Calculations on C on N's site next to a vacancy of N in β-Si3N4 [P63/m] (charge -1, spin 1/2, on the N site with 3 Si at a mean 1.73 Å and the N site with 3 Si at a mean 1.74 Å, about Cs symmetry, nucleus: N with 3 Si at 1.72 to 1.78 Å, 4.55 Å from the atom with the most spin) with r²SCAN on HSE06 geometries yield a ¹⁴N NQCC of -2.23 MHz and a N↑ − N↓ in the atom's Voronoi cell of 0.054 electrons.